Crystal & Case & Functional & Remark & (+3/+2) charge transition level above the VBM of In$_{0.5}$Ga$_{0.5}$As [eV] & Depth of the (+3/+2) level below the In$_{0.5}$Ga$_{0.5}$As conduction band minimum [eV] & E(+3/+2) − E$_V$, with E$_V$ of amorphous Al$_2$O$_3$ [eV] & E$_{CBM}$(a-Al$_2$O$_3$) − ε(+3/+2) [eV] \\
\hline
Al$_2$O$_3$/In$_{0.5}$Ga$_{0.5}$As(110) interface with a nearby indium vacancy & distance 7.0 Å into In$_{0.5}$Ga$_{0.5}$As from interface 2, (110) lower face of In$_{0.5}$Ga$_{0.5}$As meeting Al$_2$O$_3$, site coordinated by 4 As & HSE & one site in one model; a metastable level; the defect moves or rebonds away from this site; this method missed its lab check & 0.36 & 0.16 & 3.71 & 1.73 \\